r2SCAN ΔSCF on r2SCAN+rVV10 geometries gives a surface Ir atom (bonded to 9 Ir, and to N of the adsorbate; 0.1 Å above the adsorbate-free surface's top heavy atom) beside intact adsorbed tBuNH2 on bare Ir(111) (coverage 0.98 per nm²) (remark: its lab check passed, but had no case like this) a binding energy of the Ir 4f7/2 photoemission line (zero at the Fermi level, calibrated using one measured line) of 60.67 eV, an E_B(Ir 4f7/2) − E_B(substrate Ir 4f7/2) of -0.14 eV, an Ir 4f7/2 core-level shift excluding final-state screening, relative to the same line of the substrate of -0.23 eV and an Ir 4f7/2 final-state shift vs. the substrate line of 0.09 eV.